Formula; Space group; Case; Method; Remark; Density of states within about 0.2 eV of the Fermi level [states/eV per atom]
GaPtLa2; No. 11; (100) slab, 5.7 Å thick; r²SCAN; -; 0.955
Sn2NiMg; No. 65; (100) slab, 9.2 Å thick; r2SCAN+rVV10; doubtful; 0.581
ZnAuMgBa; No. 160; (11-20) slab, 7.0 Å thick; r²SCAN; doubtful; 0.602
Hf3C2; No. 166; (11-20) slab, 8.2 Å thick; r²SCAN; -; 0.527